First-principles data

[r²SCAN and r²SCAN+rVV10] cesium samarium zinc telluride CsSmZnTe3 (space group No. 63): optical permittivity ε_opt = 6.15, phonon contribution to the static permittivity = 5.75, RI = 2.48, linear birefringence = 0.428, reflectivity below the band gap = 0.181, electronic polarizability = 32.9 Å³ per formula unit
[r2SCAN] ZnSr2TeS5 (space group No. 36) (remark: has imaginary modes): optical permittivity ε_opt = 7.97, RI = 2.82, linear birefringence = 0.565, reflectivity below the band gap = 0.228, electronic polarizability = 36.0 Å³ per formula unit, max. polar LO freq. = 341 cm^-1